Simulation summary

orthorhombic Ti4PtNiAl6 in Imm2, orthorhombic, +1% biaxial strain in the (001) plane by r2SCAN+rVV10 -> volume per atom 15 Å³/atom
rhombohedral BaNbP2 in R-3m, rhombohedral by DFT (PBEsol) -> volume per atom 22 Å³/atom
stannite Ag2ZnGeSe4 by r2SCAN meta-GGA -> volume per atom 25 Å³/atom
orthorhombic Li2SiSe2S in Cmc21, orthorhombic by MACE-MPA-0 (machine-learned potential) -> volume per atom 22 Å³/atom
Hf2NbAl in Cmcm by PET-OMat-S (machine-learned potential) -> volume per atom 20 Å³/atom
orthorhombic SrMoO3, -1.6% biaxial strain in the (001) plane by HSE06 hybrid DFT -> volume per atom 12 Å³/atom
Ga7AlN8 in Cm, at 2 GPa by CHGNet 0.3.0 (machine-learned potential) -> volume per atom 11 Å³/atom
tetragonal PdHgIn4 in P4/mmm, tetragonal by DFT (PBEsol) -> volume per atom 24 Å³/atom